DFT-r2SCAN gives Fe3Mn2Li3O8 (No. 3) (remark: the magnetic order is undecided) a magnetic moment per atom of 0.00 μB/atom.
DFT-r2SCAN predicts that MoKF4 (No. 15) has an average volume per atom of 16.1 Å3/atom.
r2SCAN+rVV10 predicts that InPt2NaO6 (No. 146) has a formation enthalpy of -1.14 eV/atom.
DFT-PBEsol gives MoMnSr2O6 (No. 225) a formation enthalpy of -2.47 eV/atom.
DFT-r2SCAN gives FePt5Ga2 (Cmmm) a site magnetic moment (max.) of 3.35 Bohr magnetons, a magnetization of 0.00 T, a Fermi-level spin polarization magnitude of 0.0 % and a magnetic energy difference ΔE = E_other − EFM (lowest-energy other order) of -7 meV per magnetic atom.
r2SCAN+U predicts that FeSr9O10 (No. 12) has a site magnetic moment (max.) of 3.10 Bohr magnetons, a magnetization of 0.00 T and a magnetic energy difference ΔE = E_other − EFM (lowest-energy other order) of -16 meV per magnetic atom.
DFT-r2SCAN predicts that MnNa2Cl4 (No. 55) has a density of 2.56 g cm⁻³, a decomposition energy ΔEd (compound minus competing phases) of 4 meV/atom and a cohesion energy of 3.40 eV/atom. Experiment gives it a density of 2.53 g/cm³ (Sr2PbO4 type, single crystal, flotation in toluene).
DFT-PBE gives OsW (No. 63) a calculated band gap of 0.00 eV. When OsW (phase not stated) is measured, the band gap is 0 eV (a metal, no gap).